B2 IrAl (Pm-3m) (-0.5% biaxial strain in the (001) plane) was studied in PBE (remark: without LO-TO splitting), where its top zone-centre optical mode equals 293 cm^-1.